C_S point defect in suspended monolayer 1T-ZrS$_2$ | rev-vdW-DF2 (remark: the same atoms are lower as another defect; not checked against measurements) | formation energy when neutral (from graphite and α-S): 4.82 eV
tetragonal (P42/nmc) ZrO2 with B on 6.25% of the cation sites and compensating vacancies on 1.56% of the O sites, stress-free, one quasi-random Zr30B2O63 cell | HSE06 (remark: not checked against measurements; the tetragonal cell is distorted, and is tetragonal only on average) | pseudocubic lattice parameter, shortest axis: 5.091 Å | median of the three pseudocubic lattice parameters: 5.093 Å | long-axis lattice parameter of the pseudocubic cell: 5.171 Å